formula, method, remark, work function of the separated electrode [eV], unrelaxed Wad [J/m²]
AlY on amorphous HfO2, DFT-r2SCAN, a learned potential made the glass, 2.99, 2.86